Fe$_{11}$Ni (P$\bar{6}$m2) / PBE (remark: doubtful) / mass density: 8.968 g/cm^3 / mean nearest-neighbor separation: 2.417 Å / a-axis length: 2.463 Å / cell parameter along the c axis: 23.72 Å / mean Fe-site bond distance (CN = 12): 2.446 Å